DFT results

| formula | symmetry | system | method | remark | result |
|---|---|---|---|---|---|
| KAuCl2 | #194 | - | HSE06 | - | computed energy band gap 4.90 eV |
| Ni3In | #194 | Ti incorporated on the In sublattice (Ti(In)), substituted fraction x = 1/6 | PBEsol | - | substitutional energy -1.39 eV |
| Ta2NbIn2S6 | #5 | neutral S interstitial (S(i)), vs. pure elements, 33 atoms/cell | LDA | doubtful: it includes the strain energy of another functional's geometry | energy of formation 0.21 eV |
| LaCuNiGe2(100) surface | #129 | film thickness 4.2 Å | vdW-DF2 | - | electronic DOS in a window of about ±0.2 eV centered on the Fermi energy 0.586 states/eV per atom |
| α-Ti | - | substitutional Pt atom (Pt(Ti)), substituted fraction x = 1/36 | r²SCAN | - | substitutional energy -1.70 eV |
| Ta2MoN3 | #189 | neutral Mo vacancy (V(Mo)), vs. pure elements, 36 atoms/cell | PET-OMat-S (machine-learned potential) | - | energy of formation 1.77 eV |
| MgZn3SeTe3 | Cm | (010) surface, 8.5 Å film | HISS | doubtful: it includes the strain energy of another functional's geometry | surface energy γ 0.27 J/m2 |
| half-Heusler ZrRhSb | - | - | GAM | - | cell volume per atom 21.1 Å³/atom |